Computed values

TiNb4Mo5 in P4/mmm / PET-MAD-S 1.6 (machine-learned potential) / V/N 17 Å³/atom
Li2BaP2 in Fmmm, No. 69 / hybrid DFT (HSE06) / calculated E_gap 0.8 eV
ordered Nb4B2SnSe0.5S0.5 in Imm2, No. 44 / SevenNet-l3i5 (machine-learned potential) / formation enthalpy -0.6 eV per atom
LaPd4Sn2(100) surface in P42/mnm, No. 136, 4.0 Å slab / WC / vacuum work function 4.2 eV
Li2CaI4 in C2/m, (110) surface, 8.6 Å film / DFT (r2SCAN) / calculated min. direct gap 4.420 eV
GdNiO3(100) surface in Pnma, No. 62, 5.5 Å slab / DFT (r2SCAN) / electron affinity χ 5.6 eV
Sc6AlSn in P4/mmm, No. 123, Cd dopant on a Sn site (Cd_{Sn}), 1 in every 4 substituted / PET-OMAD-S (machine-learned potential) / substitution energy E_sub 1.3 eV
2H-AgAlO2 / r²SCANh / calculated largest spacing between adjacent energy levels near the Fermi level 2.724 eV / calculated highest occupied to lowest unoccupied eigenvalue gap 2.724 eV; vs observed: AgAlO2 (orthorhombic β, Pna21): band gap 2.95 eV
ordered AlAs0.8Sb0.2 in Imm2, No. 44, neutral As vacancy (V_{As}) (site 1 of 2), 30-atom host supercell / DFT (PBEsol) (remark: doubtful: the moment doesn't fit the electron count, so bands are partly filled on this k-mesh) / M_tot per cell 0.864 μ_B / largest atomic spin magnetic moment 0.081 μ_B
ordered Cs0.8K0.2H, film with its surfaces parallel to the (11-20) planes, thickness ≈ 9 Å, indices referred to the ordered cell, Li substituted for the outermost Cs / DFT (r2SCAN) / electron affinity χ 0.6 eV
6R-TaSe2, Si dopant on a Se site (Si_{Se}) (site 3 of 4), 1 in every 16 substituted / DFT (r2SCAN) (remark: doubtful: it includes the strain energy of another functional's geometry) / substitution energy E_sub 2.6 eV
IrRh2Pt(10-10) surface in R-3m, No. 166, 7.8 Å slab / DFT (r2SCAN) / γ_surf 2.5 J m-2
Ca3Zn2Si4 in C2/m, (010) surface, 6.1 Å film / SOGGA / calculated E_gap 0.0 eV
RhNi3Al4(110) surface in P4/mmm, No. 123, 10.2 Å slab / HSEsol (remark: doubtful: it includes the strain energy of another functional's geometry) / γ_surf 2.0 J m-2
Pd2In3 in P-3m1, No. 164, Co dopant on a Pd site (Co_{Pd}), 1 in every 12 substituted / DFT (r2SCAN) / DOS near E_F (about ±0.4 eV) 0.301 states/eV per atom
Ca2Pt3Zn in R-3m / SOGGA11 / DOS near E_F (about ±0.4 eV) 0.365 states/eV per atom